Calculated properties

* MgCdSiSe4 (I-4): r²SCAN+rVV10 E_compound − E_competing phases 44 meV per atom
* ThPtGe2Si (I4mm): r²SCAN+rVV10 formation energy from the elements -0.7 eV/atom
* Tl2ZrS3 (P21/m): r²SCAN+rVV10 formation energy from the elements -1.2 eV/atom
* CeTh2O6 (Immm): r²SCAN+rVV10 magnetic moment 0.0 μB/atom